With HSE06, we obtain for the point defect Tc_Al in AlN (charge +1, spin 1/2, about Cs symmetry, nucleus: Tc with 4 N at 1.90 to 2.07 Å, part of the defect and with the most spin) (remark: transition-metal guests' couplings missed their lab check; the orbital term is left out, and may be large) a principal ⁹⁹Tc hyperfine value (smallest in size) of -57.5 MHz, a principal ⁹⁹Tc hyperfine value (middle in size) of -315 MHz, a principal ⁹⁹Tc hyperfine value (largest in size) of -481 MHz and a core-polarization part of the isotropic ⁹⁹Tc hyperfine coupling of -73.9 MHz.